DFT results

formula, space group, method, remark, highest optical phonon frequency at Γ [cm^-1]
CuAlSnTe₄, "I-4, tetragonal", AM05, without LO-TO splitting, 308